Calculated properties

Compound	Space group	Functional	Average volume per atom [Å³/atom]
NiYBO4	#11	r2SCAN+U	10.2
GeSe3S	#57	r2SCAN+rVV10	28.4